First-principles data

1. monoclinic FeAl3O6 (Cm): DFT (r2SCAN) magnetization M 0.00 μB/atom
2. CsAg2As (P4/nmm): DFT (r2SCAN) B_0 26 GPa
3. triclinic NbCl5 (P-1), gap: HSE06, wavelength: 589, thickness: 500: r2SCAN+rVV10 with independent particles and HSE06's gap, at long wavelengths static refractive index in the independent-particle approximation 2.12, independent-particle birefringence Δn in the long-wavelength limit 0.190
4. Cs3BaF5 (P2/m): DFT (r2SCAN) crystallographic density D_x 4.43 g/cc, cohesive energy (E_coh) 4.16 eV atom⁻¹
5. monoclinic LiAgTe2F10 (C2/c): r2SCAN+D4 crystallographic density D_x 4.74 g/cc
6. monoclinic TlAgS (C2/m): optB86b-vdW average volume per atom 25.1 Å3/atom
7. hexagonal CeRu3Si2 (P6/mmm): DFT-PBE crystallographic density D_x 8.43 g/cc, signed distance to the hull of all other phases (positive above) 64 meV/atom, cohesive energy (E_coh) 6.28 eV atom⁻¹, DOS(E_F) 0.92 per eV per atom
8. KMnSn3O8 (Cm): r2SCAN+U crystallographic density D_x 5.61 g/cc, signed distance to the hull of all other phases (positive above) 26 meV/atom
9. orthorhombic YMgFe2S4 (Ima2): DFT (r2SCAN) average volume per atom 17.8 Å3/atom
10. hexagonal CsPt2Hg3 (P6/mmm): r2SCAN+rVV10 ΔH_f -0.20 eV atom⁻¹
11. orthorhombic LiCu3S2 (Ibam): r2SCAN+rVV10 ΔH_f -0.46 eV atom⁻¹
12. tetragonal Cs2PbBr4Cl2 (I4/mmm): r2SCAN+rVV10 ΔH_f -1.44 eV atom⁻¹
13. tetragonal BaMgI4 (P4/nbm): r2SCAN+rVV10 ΔH_f -1.59 eV atom⁻¹
14. orthorhombic Y2Ni3 (Cmce): DFT (r2SCAN) crystallographic density D_x 6.79 g/cc, signed distance to the hull of all other phases (positive above) 13 meV/atom, cohesive energy (E_coh) 4.80 eV atom⁻¹, DOS(E_F) 0.64 per eV per atom
15. tetragonal Gd2MgSe4 (I-42d): DFT (r2SCAN) crystallographic density D_x 5.48 g/cc, signed distance to the hull of all other phases (positive above) 47 meV/atom, cohesive energy (E_coh) 4.74 eV atom⁻¹
16. monoclinic RbAlSe2 (C2/c): HSEsol magnetization M 0.00 μB/atom